Task: estimate the DFT (r2SCAN) result for Zn on the Ge site in CuPdSrGe2 (I-4m2, no. 119) (1 out of 10).
Answer: density of states within about 0.4 eV of the Fermi level 0.429 states/eV per atom

Task: estimate the TM result for a (010)-oriented AlNbHf2 surface (Cmcm, no. 63) (film thickness 14.8 Å) (remark: doubtful: it includes the strain energy of another functional's geometry).
Answer: surface energy 2.44 J/m2

Task: estimate the HISS result for a (100)-oriented CdLi2SiS4 surface (I-4, no. 82) (film thickness 5.6 Å).
Answer: calculated band gap 4.01 eV
Experiment gives bulk CdLi2SiS4 (orthorhombic, Pmn21) a band gap of 3.76 eV.

Task: estimate the DFT (r2SCAN) result for AlInN2 (P3m1, no. 156).
Answer: volume 12.9 Å³/atom

Q: What does r2SCAN+D3(BJ) give for a 2D sheet of InPtF6 (C2/m, no. 12) (layer number N = 1)?
A: The energy of formation is -1.86 eV/atom.

Q: What does PET-OMAD-S (machine-learned potential) give for a (100)-oriented AuCsS surface (Cmcm, no. 63) (film thickness 10.4 Å)?
A: The surface energy is 0.14 J/m2.

Q: What does optB88-vdW give for the (001) surface of PtCu4 (I4/m) (5.5 Å film) (remark: doubtful: the k-mesh, or the interpolation on it, may be too coarse)?
A: The work function is 5.03 eV.

Task: estimate the HSE06+D3 result for TiCl2 (C2/m).
Answer: calculated smallest direct gap 0.950 eV

Q: What does OFR2 give for Te on the Cu site in Cu3AsS4 (P-43m, no. 215) (1 out of 12) (remark: doubtful: it includes the strain energy of another functional's geometry)?
A: The substitution energy is 2.53 eV.

Task: estimate the DFT (PBEsol) result for Lu on the W site in WZnO4 (P2/c, no. 13) (1 out of 4).
Answer: net spin moment of the cell 2.994 μB and largest spin moment on one atom 0.502 μB

Task: estimate the hybrid DFT (HSE06) result for Sn on the Ge site (site 3 of 6) in Ge6SSeTe4 (P3m1, no. 156) (doped with 16.7% tin).
Answer: calculated widest gap near the Fermi level 0.381 eV and calculated gap between filled and empty levels 0.381 eV

Task: estimate the DFT (r2SCAN) result for Nb substituting for Si in Ni3Si (Pm-3m) (1 in 8).
Answer: density of states within about 0.4 eV of the Fermi level 0.537 states/eV per atom

Q: What does PET-OMat-S (machine-learned potential) give for a neutral vacant Hf site (site 1 of 3) in CrHf5N6 (P2/m, no. 10) (24-site supercell, all Δμ = 0 relative to the elemental phases)?
A: The defect formation energy is 2.21 eV.

Q: What does TM give for a (001)-oriented SnNa4Se4 surface (P-421c, no. 114) (film thickness 10.9 Å) (remark: doubtful: it includes the strain energy of another functional's geometry)?
A: The surface energy is 0.39 J/m2.

Q: What does hybrid DFT (HSE06) give for Ga substituting for Al in Fe2ZnAl (P4/mmm) (1 in 8)?
A: The density of states within about 0.4 eV of the Fermi level is 0.323 states/eV per atom, the spin polarisation near the Fermi level is -33.33 %, the net spin moment of the cell is 44.04 μB and the largest spin moment on one atom is 3.001 μB.

Task: estimate the hybrid DFT (HSE06) result for a (010)-oriented Ga2NP surface (Cm, no. 8) (film thickness 7.0 Å).
Answer: surface energy 0.60 J/m2

Task: estimate the hybrid DFT (HSE06) result for the (110) surface of TiTa2Ru5Al2 (P4/mmm) (8.7 Å film).
Answer: density of states within about 0.2 eV of the Fermi level 0.476 states/eV per atom

Task: estimate the r2SCAN+rVV10 result for Mn on the Pd site in Al2Pd (Fm-3m, no. 225) (1 out of 16) (remark: doubtful).
Answer: density of states within about 0.4 eV of the Fermi level 0.345 states/eV per atom and net spin moment of the cell 3.6 μB

Task: estimate the r2SCAN+D3(BJ)-ATM+SOC result for a (110)-oriented CaSrBa2 surface (P4mm, no. 99) (film thickness 16.9 Å) (remark: doubtful: it includes the strain energy of another functional's geometry).
Answer: surface energy 0.42 J/m2

Task: estimate the hybrid DFT (HSE06) result for Pd2ZrMg (Cmcm, no. 63).
Answer: volume 17.8 Å³/atom

Task: estimate the WC result for a (001)-oriented CdInBr3 surface (Pnma, no. 62) (film thickness 15.1 Å).
Answer: electron affinity 3.71 eV

Task: estimate the HISS result for K2CO3 (P21/c, no. 14).
Answer: calculated widest gap near the Fermi level 6.732 eV and calculated gap between filled and empty levels 6.732 eV

Task: estimate the SOGGA result for Sn5InGe6Si4 (P1, no. 1) (dopants close together) (remark: doubtful: it includes the strain energy of another functional's geometry).
Answer: interaction energy of the pair (negative for attraction) 0.165 eV

Q: What does DFT (PBEsol) give for Pt on the Hg site in cinnabar-type HgTe (1 out of 12) (remark: doubtful: this method may have relaxed the cell to another structure than the given one)?
A: The substitution energy is 0.13 eV.